Pb$_5$SrTe$_6$ (space group C2/m, No. 12), +1.5% biaxial strain in the (001) plane
functional: MACE-MPA-0 (machine-learned potential)
energy relative to the unstrained cell: 2.506 meV/atom
mean in-plane stress, positive in tension: 0.739 GPa

M-Nb2O5 (space group I4/mmm), +2% uniaxial strain along [110], other dimensions held
functional: DFT (r2SCAN)
energy relative to the unstrained cell: 5.242 meV/atom
uniaxial stress, positive in tension: 5.563 GPa

Zn$_3$Cu$_2$Ni$_3$ (space group Immm, No. 71), -1.5% biaxial strain in the (001) plane
functional: PET-OMat-S (machine-learned potential)
energy relative to the unstrained cell: 5.309 meV/atom
mean in-plane stress, positive in tension: -4.900 GPa

AgCu (space group R-3m), +1.5% uniaxial strain along [0001]
functional: MEAM (force field)
energy relative to the unstrained cell: 1.457 meV/atom
uniaxial stress, positive in tension: 2.129 GPa

germanium dioxide (space group C2/m, No. 12), +0.5% uniaxial strain along [001]
functional: SevenNet-0 (machine-learned potential)
energy relative to the unstrained cell: 0.040 meV/atom
uniaxial stress, positive in tension: 0.118 GPa

AlGa$_3$PAs$_3$ (space group Pmm2, No. 25), +1.5% uniaxial strain along [100]
functional: GFN1-xTB (tight binding)
energy relative to the unstrained cell: 1.235 meV/atom
uniaxial stress, positive in tension: 1.174 GPa

CB$_4$Cl$_6$O (space group R3m, No. 160), +4.5% shear strain between [0001] and [11-20]
functional: r2SCAN+D3(BJ)
energy relative to the unstrained cell: 0.522 meV/atom
shear stress: 0.172 GPa

Ta2Cr2AlC3 (space group P63/mmc), +0.5% biaxial strain in the (0001) plane
functional: PET-OMat-S (machine-learned potential)
energy relative to the unstrained cell: 0.805 meV/atom
mean in-plane stress, positive in tension: 2.219 GPa

trinickel silicide (space group Pm$\bar{3}$m, No. 221), +1.2% shear strain between [110] and [001]
functional: PET-OMAD-S (machine-learned potential)
energy relative to the unstrained cell: 0.631 meV/atom
shear stress: 1.607 GPa

dinickel germanide (space group P4/nmm, No. 129), -1% biaxial strain in the (001) plane
functional: MACE-MPA-0 (machine-learned potential)
energy relative to the unstrained cell: 1.930 meV/atom
mean in-plane stress, positive in tension: -2.528 GPa

chalcopyrite silver aluminum selenide (space group I$\bar{4}$2d, No. 122), -1% uniaxial strain along [001]
functional: MACE-MPA-0 (machine-learned potential)
energy relative to the unstrained cell: 0.189 meV/atom
uniaxial stress, positive in tension: -0.237 GPa

Al$_8$Ni$_2$Nb (space group Immm, No. 71), +4.5% biaxial strain in the (100) plane, other dimensions held
functional: DFT (PBEsol)
energy relative to the unstrained cell: 44.73 meV/atom
mean in-plane stress, positive in tension: 9.804 GPa

Hg$_2$Cd$_2$MgSe$_5$ (space group I$\bar{4}$m2, No. 119), +1.6% biaxial strain in the (001) plane, other dimensions held
functional: DFT (PBEsol)
energy relative to the unstrained cell: 4.356 meV/atom
mean in-plane stress, positive in tension: 1.616 GPa

Co3Ni (space group P-6m2), +1% biaxial strain in the (0001) plane
functional: PET-OMat-S (machine-learned potential)
energy relative to the unstrained cell: 2.502 meV/atom
mean in-plane stress, positive in tension: 3.615 GPa

HfTiZr2Ta4Ge4 (space group P4mm), +2% uniaxial strain along [100], other dimensions held
functional: PET-MAD-S 1.6 (machine-learned potential)
energy relative to the unstrained cell: 3.335 meV/atom
uniaxial stress, positive in tension: 2.927 GPa

Ca3GeO (space group Imma), -1% uniaxial strain along [100]
functional: PET-OMat-S+D3(BJ) (machine-learned potential)
energy relative to the unstrained cell: 0.800 meV/atom
uniaxial stress, positive in tension: -1.258 GPa

C10H7N3 (space group P-1), -1.2% biaxial strain in the (010) plane
functional: rVV10
energy relative to the unstrained cell: 0.242 meV/atom
mean in-plane stress, positive in tension: -0.314 GPa

PtCo$_2$ (space group P$\bar{3}$m1, No. 164), -1% biaxial strain in the (0001) plane
functional: r2SCAN-L
remark: doubtful
energy relative to the unstrained cell: 3.993 meV/atom

1T-hafnium diselenide (space group P$\bar{3}$m1, No. 164), +3.38% shear strain between [11-20] and [1-100]
functional: rev-vdW-DF2
energy relative to the unstrained cell: 4.208 meV/atom
shear stress: 1.607 GPa

Nb7Mo (space group P4/mmm), +1.5% biaxial strain in the (110) plane, other dimensions held
functional: DFT (r2SCAN)
remark: doubtful
energy relative to the unstrained cell: 9.656 meV/atom

SiC$_2$N$_4$ (space group Pn$\bar{3}$m, No. 224), +2% biaxial strain in the (001) plane
functional: DFT (r2SCAN)
energy relative to the unstrained cell: -0.448 meV/atom
mean in-plane stress, positive in tension: -0.200 GPa

ZrHf$_3$O$_8$ (space group I$\bar{4}$2m, No. 121), +2% biaxial strain in the (001) plane
functional: DFT (PBEsol)
energy relative to the unstrained cell: 15.56 meV/atom
mean in-plane stress, positive in tension: 11.02 GPa

CuNa$_5$O$_2$Te (space group P4/mmm, No. 123), +3.6% shear strain between [100] and [001]
functional: DFT (r2SCAN)
energy relative to the unstrained cell: 0.833 meV/atom
shear stress: 0.385 GPa

MoBaF$_6$ (space group R$\bar{3}$, No. 148), +3.38% shear strain between [11-20] and [0001]
functional: PET-OMat-S (machine-learned potential)
energy relative to the unstrained cell: 2.126 meV/atom
shear stress: 0.864 GPa